Crystal; Symmetry; lab value; Method; Remark; Formation energy from the elements [eV atom⁻¹]
strontium zincate (SrZnO₂); R3̄m; -; HSE; -; -2.06
ScAl₄As₅; I4̄; -; r²SCAN+SOC; -; -0.69
WMoPt₂Al₄; Pmmm; -; vdW-DF2; -; -0.39
Hg₄S₃Se; I4/mmm; -; GGA-PBEsol; -; -0.08
Ni5PTe2; I4/mmm; -; vdW-DF-cx; doubtful: it includes the strain energy of another functional's geometry; -0.27
PdPtCl₆; R3̄; -; PET-MAD-S 1.6 (machine-learned potential); -; -0.57
Mg₄ZnTe₅; R3m; -; DFT-LDA; -; -0.73
Ba₃Sb₂S₄Te₂; R3̄m; -; HSE; doubtful: it includes the strain energy of another functional's geometry; -1.29
PbHg₂ZnSe₄; Pm; -; HSE; -; -0.42
PbGeS2; R-3m; -; HSE; -; -0.32
V3Cr; Fm-3m; -; RPA@r²SCAN; -; -0.04
ScLaYAg; P4mm; -; PET-OMat-S (machine-learned potential); -; -0.11
K₂CaCdBiSb; I2₁2₁2₁; -; AM05; doubtful: it includes the strain energy of another functional's geometry; -0.57
Zr₈Co₂NiPt; P422; -; PET-OMat-S (machine-learned potential); -; -0.41
MgAu₂Al; P4/mmm; -; LAK; doubtful: it includes the strain energy of another functional's geometry; -0.36
CsK₅Bi₂; P3m1; -; r²SCAN+SOC; doubtful: it includes the strain energy of another functional's geometry; -0.50
TaV₃Rh₄; I4/mmm; -; r²SCAN; -; -0.41
PbZnSe₂; P6₃mc; -; HSE; doubtful: it includes the strain energy of another functional's geometry; -0.58
Sr3InPO3; P63/mmc; -; r²SCAN+D4; -; -1.84
InScY₄Sb₆; Cm; -; vdW-DF-cx; doubtful: it includes the strain energy of another functional's geometry; -0.63
Cd2Sn2PAs3; C2; -; HSE; -; -0.19
Zr₂AuCu; Cmmm; -; MS-PBEl; -; -0.35
MnW₅Si₂; P4̄m2; -; MACE-MPA-0 (machine-learned potential); -; -0.07
cobalt digermanide (CoGe₂); Pnnm; -; BLYP; doubtful: it includes the strain energy of another functional's geometry; 0.13
BaPtAs; P6̄m2; -; r²SCAN; -; -1.14
BaSrTe2; P4/mmm; -; GGA-PBEsol; -; -1.74
fluorite-type LuH2; Fm-3m; formation enthalpy -208 kJ/mol; r²SCAN; -; -0.77
KCsAl₂Si₂; P4mm; -; r²SCAN; -; -0.13
In₂Ga₅P₆Sb; R3m; -; PET-OMAD-S (machine-learned potential); -; -0.27
HfNb₂C₂; Immm; -; DFT-LDA; -; -0.72
Rb2PoCl6; Fm-3m; -; PET-MAD-S 1.6 (machine-learned potential); -; -1.58
InAl₂As₂Bi; P3m1; -; SevenNet-0 (machine-learned potential); -; -0.21